Simulation summary

When ThAsTe (space group I4/mmm) is calculated with r2SCAN+rVV10, the transport spin polarization (negative if minority spins dominate) is 0.0 %.

When CsNdHgSe3 (space group Cmcm) is calculated with r²SCAN, the density is 5.94 g/cm³ and the ΔE vs. competing phases is -22 meV/atom. In experiments on it, the density is 6.219 g/cm³ (orthorhombic, 153 K, calculated from X-ray cell).